{"formula": "Si7Ge4Sn3", "sg": "Cm", "case": "+2.4% biaxial strain in the (010) plane", "xc": "DFT (PBE)", "longest center-to-vertex distance in the Sn coordination polyhedron [angstrom]": 2.859, "out-of-plane strain normal to (010) [%]": -0.972}